Calculated properties

tetragonal TiNbZn₂ (#123), neutral vacancy on the Ti sublattice, 32-atom host supercell, chemical potentials taken from the elemental phases
functional: MACE-MPA-0 (machine-learned potential)
defect formation enthalpy ΔH_f: 2.36 eV

tetragonal Hf₄CuSi (#124), neutral O interstitial, 24-atom host supercell, chemical potentials taken from the elemental phases
functional: r2SCAN
remark: doubtful
defect formation enthalpy ΔH_f: -4.41 eV

tetragonal Rh₄Ni (#139), neutral vacancy on the Rh sublattice (next to 4 Ni and 8 Rh), 25-atom supercell, Rh-rich conditions
functional: PET-OMat-S (machine-learned potential)
defect formation enthalpy ΔH_f: 1.69 eV

hexagonal Zr₅AlSn₃ (#193), neutral native Sn interstitial, 36-atom host supercell, chemical potentials taken from the elemental phases
functional: PET-OMAD-S (machine-learned potential)
defect formation enthalpy ΔH_f: 3.65 eV

ZrTa2MoS8 (Pmm2), neutral S vacancy (next to 2 Mo and 1 Ta), 24-atom cell, from the pure elements
functional: r2SCAN
remark: doubtful: it includes the strain energy of another functional's geometry
defect formation enthalpy ΔH_f: 2.98 eV

monoclinic Ru₅Rh₄Pt (#6), neutral Ru-on-Rh antisite defect (next to 2 Pt, 4 Rh and 6 Ru), 40-atom host supercell, chemical potentials taken from the elemental phases
functional: PBEsol
defect formation enthalpy ΔH_f: -0.10 eV

LiBa2PtO6 (Fm-3m), neutral Ba vacancy, 40-atom cell, from the pure elements
functional: PBEsol
defect formation enthalpy ΔH_f: 8.98 eV

rock-salt ZnO (#225), neutral vacancy on the O sublattice, 32-atom supercell, Zn-rich conditions
functional: r2SCAN
defect formation enthalpy ΔH_f: 1.61 eV

SnSi3Ge4 (Pm), neutral Sn vacancy (site 2 of 2), 32-atom cell, from the pure elements
functional: HSE06
remark: doubtful: it includes the strain energy of another functional's geometry
defect formation enthalpy ΔH_f: 2.40 eV

hexagonal TiNi₂Al (#194), neutral Ni-on-Ti antisite defect, 32-atom host supercell, chemical potentials taken from the elemental phases
functional: AM05
remark: doubtful: it includes the strain energy of another functional's geometry
defect formation enthalpy ΔH_f: 1.83 eV

monoclinic Y₃Sc₂AlN₆ (#12), neutral Sc-on-Y antisite defect (site 2 of 2), 36-atom host supercell, chemical potentials taken from the elemental phases
functional: PBEsol
defect formation enthalpy ΔH_f: -0.51 eV

hexagonal Co₂Pd (#189), neutral Co-on-Pd antisite defect, 36-atom supercell, Pd-rich conditions
functional: optPBE-vdW
remark: doubtful: it includes the strain energy of another functional's geometry
defect formation enthalpy ΔH_f: -0.38 eV

tetragonal ordered ZrPdAgIn₀.₅Al₀.₅ (#115), neutral vacancy on the Al sublattice, 32-atom host supercell, chemical potentials taken from the elemental phases
functional: SCAN+rVV10
remark: doubtful: it includes the strain energy of another functional's geometry
defect formation enthalpy ΔH_f: 3.09 eV

triclinic Hf₂Ti₂N₃ (#2), neutral native Ti interstitial, 35-atom host supercell, chemical potentials taken from the elemental phases
functional: r2SCAN
defect formation enthalpy ΔH_f: 6.16 eV

monoclinic MgZn₅S₃Se₃ (#8), neutral vacancy on the Se sublattice (site 1 of 3), 36-atom host supercell, chemical potentials taken from the elemental phases
functional: PBEsol
defect formation enthalpy ΔH_f: 3.46 eV

Hf2Mo4CN5 (C2), neutral N vacancy (site 2 of 3), 36-atom cell, from the pure elements
functional: PBEsol
defect formation enthalpy ΔH_f: 2.98 eV

monoclinic CaMnGe₂O₇ (#5), neutral Mn-on-Ge antisite defect, 33-atom host supercell, chemical potentials taken from the elemental phases
functional: r2SCAN
defect formation enthalpy ΔH_f: 0.27 eV

tetragonal ScZrTi₂P₂ (#107), neutral vacancy on the Ti sublattice, 30-atom host supercell, chemical potentials taken from the elemental phases
functional: PET-MAD-S 1.6 (machine-learned potential)
defect formation enthalpy ΔH_f: 1.52 eV

triclinic ordered In₀.₈₇₅Ga₀.₁₂₅P₀.₃₇₅As₀.₆₂₅ (#1), neutral As-on-In antisite defect (site 6 of 7), 32-atom host supercell, chemical potentials taken from the elemental phases
functional: mBEEF
remark: doubtful: it includes the strain energy of another functional's geometry
defect formation enthalpy ΔH_f: 2.05 eV

monoclinic K₂YSbS₄ (#10), neutral vacancy on the S sublattice (next to 2 Sb and 1 Y), 32-atom host supercell, chemical potentials taken from the elemental phases
functional: PET-OMat-S (machine-learned potential)
defect formation enthalpy ΔH_f: 2.56 eV

Mg3ZnIn (C2/m), neutral Mg vacancy (next to 1 In, 7 Mg and 5 Zn), 30-atom cell, from the pure elements
functional: r2SCAN+SOC
remark: doubtful: it includes the strain energy of another functional's geometry
defect formation enthalpy ΔH_f: 0.63 eV

tetragonal Hf₂ZrNbN₄ (#123), neutral vacancy on the N sublattice (next to 2 Hf, 2 Nb and 2 Zr), 32-atom host supercell, chemical potentials taken from the elemental phases
functional: PET-OMat-S (machine-learned potential)
defect formation enthalpy ΔH_f: 2.59 eV

hexagonal V₂WB₆ (#191), neutral W-on-vanadium antisite defect, 27-atom host supercell, chemical potentials taken from the elemental phases
functional: SCAN
remark: doubtful: it includes the strain energy of another functional's geometry
defect formation enthalpy ΔH_f: 2.32 eV

tetragonal Ba₇BiSb₂O₂ (#139), neutral vacancy on the O sublattice, 24-atom host supercell, chemical potentials taken from the elemental phases
functional: r2SCAN
defect formation enthalpy ΔH_f: 6.70 eV

monoclinic Mg₂ZnN₂ (#12), neutral Cu interstitial, 40-atom host supercell, chemical potentials taken from the elemental phases
functional: r2SCAN
defect formation enthalpy ΔH_f: 2.09 eV

triclinic CuIn₂Se₃Cl (#1), neutral vacancy on the Cu sublattice, 35-atom host supercell, chemical potentials taken from the elemental phases
functional: PBEsol
defect formation enthalpy ΔH_f: 0.86 eV

monoclinic Hf₂ZrVSe₈ (#10), neutral vacancy on the Hf sublattice (site 2 of 2), 24-atom host supercell, chemical potentials taken from the elemental phases
functional: r2SCAN
remark: doubtful: it includes the strain energy of another functional's geometry
defect formation enthalpy ΔH_f: 7.71 eV

tetragonal Mg₅Sc₃ (#139), neutral vacancy on the Sc sublattice (14-fold site), 32-atom supercell, Mg-rich conditions
functional: PET-OMAD-S (machine-learned potential)
defect formation enthalpy ΔH_f: 1.04 eV

tetragonal VPtGa (#107), neutral vacancy on the Pt sublattice, 27-atom host supercell, chemical potentials taken from the elemental phases
functional: PBEsol
defect formation enthalpy ΔH_f: 2.13 eV

rhombohedral ordered InP₀.₂₅Sb₀.₇₅ (#160), neutral native Sb interstitial, 32-atom host supercell, chemical potentials taken from the elemental phases
functional: PET-OMAD-S (machine-learned potential)
remark: doubtful: a label or description may not fit the structure that was computed
defect formation enthalpy ΔH_f: 1.70 eV

orthorhombic Mo₂Rh₅Co (#38), neutral vacancy on the Mo sublattice (site 2 of 2), 32-atom host supercell, chemical potentials taken from the elemental phases
functional: MACE-MPA-0 (machine-learned potential)
defect formation enthalpy ΔH_f: 2.64 eV

tetragonal PtAgCuAl₉ (#99), neutral Pt-on-Cu antisite defect, 48-atom host supercell, chemical potentials taken from the elemental phases
functional: HSE06
remark: doubtful: it includes the strain energy of another functional's geometry
defect formation enthalpy ΔH_f: -2.13 eV